First-principles data

Crystal	Case	Functional	Remark	Average change in sulfur 2p binding energy from its perfect-crystal value for 4 atoms 2.4 Å from the defect center (initial-state approximation) [eV]	Average change in zinc 2p binding energy from its perfect-crystal value for 11 atoms 3.9 Å from the defect center (initial-state approximation) [eV]
zinc-blende ZnS	Sn$_\text{Zn}$ defect, net charge +2 e	r2SCAN meta-GGA	such values missed their lab check, which had only other elements	1.61	0.87